Computed values

r²SCAN predicts that monoclinic InNi2Ho4Ge4 (C2/m, monoclinic) has an interband part of Im ε(ω) at a photon energy of 0.5 eV of 34, an interband part of Im ε(ω) at a photon energy of 0.75 eV of 23, an interband part of Im ε(ω) at a photon energy of 1 eV of 25, an interband part of Im ε(ω) at a photon energy of 1.25 eV of 25, an interband part of Im ε(ω) at a photon energy of 1.5 eV of 22 and an interband part of Im ε(ω) at a photon energy of 2 eV of 21. r2SCAN+rVV10 gives C18H8CuF4N2O4 (P-1) an elastic constant C44 of 5.8 GPa, an elastic constant C55 of 6.4 GPa, an elastic constant C66 of 13.1 GPa, an elastic constant C14 of -0.8 GPa, an elastic constant C15 of -3.2 GPa and an elastic constant C16 of 10.8 GPa. r²SCAN gives Co4N (Pm-3m) an interband part of Im ε(ω) at a photon energy of 3 eV of 14 and an interband part of Im ε(ω) at a photon energy of 5 eV of 8.3. HSE gives tetragonal CdO (I4/mcm, tetragonal) a theoretical minimum direct band gap of 1.91 eV and a theoretical band gap with SOC of 1.00 eV. In the lab, CdO (Fm-3m) shows an optical gap of 2.29 eV (polycrystal, direct, Burstein-shifted, electron concentration 0.9 to 1.6e20 cm-3, photocurrent quantum yield spectra). In the lab, CdO (rocksalt, Fm-3m) shows a smallest direct gap of 2.3 eV (optical band gap). r²SCAN gives tetragonal AuPt4Pd4 (I4/mmm, tetragonal) a shortest Pt–Pt bond length of 2.75 angstrom, a NN Pd–Pt separation of 2.76 angstrom and a NN Pd–Au separation of 2.79 angstrom. r2SCAN+U predicts that monoclinic PdCoLi4O6 (C2, monoclinic) has an average on-site plus induced spin moment μs per Co of 1 μB. r²SCAN predicts that monoclinic Ta2Hg2F11 (C2/c, monoclinic) has an avg. Bader charge (Hg) of 0.48 e, an avg. Bader charge (Ta) of 3.28 e and an avg. Bader charge (F) of -0.68 e. r²SCAN predicts that WRu3 (I4/mmm) has a maximum ρλ over the transport axes of 7.55 ×10⁻¹⁶ Ω m². r²SCAN predicts that monoclinic Ga2Sr2SiO7 (P2_1, monoclinic) has a density of states effective mass for electrons of 0.42 mₑ, an electron effective density of states (Nc) at 300 K of 6.9e+18 per cm³, an energy separation to the next conduction band of 2.14 eV, a hole mass of 7.8 mₑ, a density of states effective mass of holes of 8.0 mₑ and an effective density of states in the valence band at 300 K of 5.7e+20 per cm³. HSE predicts that weberite-type GaNiAg2F7 has a largest unsigned sphere-projected magnetic moment among nickel sites of 1.76 μB. r²SCAN predicts that Sc2MgIr5B2 (P4/mbm) has a mean imaginary part of the interband dielectric function from 800 to 2500 nm of 15. r²SCAN gives Zr2Rh5GaB2 (P4/mbm) a NN Rh–B separation of 2.22 angstrom, a NN Zr–B separation of 2.61 angstrom and a NN Rh–Ga separation of 2.63 angstrom.